Computed values

At the HSE06 level, TlAgMnSnCl₆ (space group R3) (cell parameters taken from TlAgMnSnBr₆) shows a calculated band gap of 3.90 eV.